Co2Cr2V3Ta (I4mm, #107)
functional: PET-OMat-S (machine-learned potential)
formation energy: -0.1 eV/atom

Ni5Ti3 (Amm2, #38)
functional: MACE-MPA-0 (machine-learned potential)
volume per atom: 13 Å³ per atom

ZnCd2Mg3Te6 (P-4m2, #115), neutral point defect V_Cd, 48-atom simulation cell
functional: LC-ωPBE
remark: doubtful: the k-mesh, or the interpolation on it, may be too coarse
calculated largest Eg near the Fermi energy: 4.592 eV
calculated energy of the lowest unoccupied state relative to the highest occupied state: 4.592 eV
total spin moment per cell: 2 Bohr magnetons
highest spin magnetic moment among all atomic sites: 0.339 Bohr magnetons

ruthenium monoboride (Immm, #71), point defect Fe_Ru, doped with 6.25% iron
functional: r2SCAN
electronic DOS in a window of about ±0.4 eV centered on the Fermi energy: 0.327 states/eV per atom

In2La6CO (Fm-3m, #225), point defect N_C, 1 out of 4
functional: r2SCAN
electronic DOS in a window of about ±0.4 eV centered on the Fermi energy: 0.514 states/eV per atom

HfCuInSe3 (Cmcm, #63), neutral point defect Cu_Hf, pure-element reservoirs, 36-atom supercell
functional: SevenNet-0 (machine-learned potential)
defect formation energy: 4.0 eV

tantalum disilicide (P3_212, #153), point defect Ti_Si, 1 out of 18
functional: rev-vdW-DF2
remark: doubtful: it includes the strain energy of another functional's geometry
substitution energy: 0.7 eV

FeTi2 (101) surface (I4/mmm, #139), 8.4 Å thick film
functional: HSE06
calculated band gap: 0.0 eV

YCuP (P-6m2), (11-20) surface, 7.8 Å film
functional: r2SCAN
surface energy per unit area: 1.6 J/m^2

SnSSe (P6_3mc, #186), neutral point defect Sn_Se, pure-element reservoirs, 24-atom supercell
functional: rVV10
remark: doubtful: a label or description may not fit the structure that was computed
defect formation energy: 0.3 eV

Mo3TiS2Te6 (P3m1, #156), point defect Se_Te (site 1 of 6), 1 out of 24
functional: HSE06
remark: doubtful: it includes the strain energy of another functional's geometry
substitution energy: -1.0 eV

FePd5 (Cmmm)
functional: PBEsol+DMFT
maximum long-time d-shell magnetic moment in the paramagnetic phase: 3.042 Bohr magnetons
largest instantaneous d-electron local moment: 3.144 Bohr magnetons

rock-salt baria (Fm-3m, #225)
functional: AFQMC
atomization energy per atom: 5.107 eV/atom
expt.: cohesive energy 5.09 eV per atom

Al2Ir6B (111) surface (Fm-3m, #225), 4.5 Å thick film
functional: HSE06
remark: doubtful: it includes the strain energy of another functional's geometry
surface energy per unit area: 2.6 J/m^2

PrCd2, (10-10) film, about 9 Å thick
functional: MGGAC
magnetization M: 1.0 μ_B/atom

Ni8Ti (101) surface (I4/mmm, #139), 12.7 Å thick film
functional: r2SCAN
average nearest-neighbor distance: 2.427 Å
height difference between the highest and lowest nuclei in the film: 11.50 Å
shortest interatomic distance: 2.363 Å

RhLiNa2H6 (110) surface (Fm-3m, #225), 7.6 Å thick film
functional: r2SCAN
electron affinity χ: 2.5 eV

TaW3Mo4 (Pmmm), Re substituting for W (site 2 of 2), 1 in 12
functional: vdW-DF3-opt1
substitution energy: 0.1 eV

PdPt3Zr2Si4 (P-4m2, #115)
functional: r²SCAN+rVV10
electronic DOS in a window of about ±0.4 eV centered on the Fermi energy: 0.354 states/eV per atom

AuCsS2 (P4/mbm, #127)
functional: LDA
volume per atom: 27 Å³ per atom

ordered Sr0.5Ca0.5HfO3 (Imm2, #44), point defect Zr_Hf, 1 out of 6
functional: PBEsol
calculated largest Eg near the Fermi energy: 3.959 eV
calculated energy of the lowest unoccupied state relative to the highest occupied state: 3.959 eV

ZnPd4Sr2P3 (C222, #21), point defect Li_Pd (site 1 of 3), 1 out of 12
functional: r²SCAN+SOC
remark: doubtful: it includes the strain energy of another functional's geometry
substitution energy: -0.3 eV

AgAu3 (100) surface (I4/mmm, #139), 8.1 Å thick film
functional: r2SCAN
workfunction: 4.8 eV

Sr3Pd2As3 (P21/m), neutral Pd vacancy, 32-atom cell
functional: r2SCAN
average outward relaxation of the first-neighbor shell around the defect: 0.072 Å
maximum change in position of a host atom: 0.195 Å